First-principles data

Within DFT (PBE), NbHfO4 (Cmmm) is found to have a density of 7.437 g/cm³, a mean distance to the nearest neighbour of 2.068 Å, a lattice constant a of 6.857 Å, a lattice constant b of 6.985 Å, a lattice constant c of 3.127 Å and a mean distance from the Hf site to its 6 nearest neighbours of 2.093 Å.
Within DFT (PBE), Zn$_{3}$HgSSe$_{2}$Te (Pm, no. 6) is found to have a density of 5.757 g/cm³, a mean distance to the nearest neighbour of 2.500 Å, a lattice constant a of 7.236 Å, a lattice constant b of 4.150 Å, a lattice constant c of 7.266 Å and a β of the conventional cell of 109.2 °.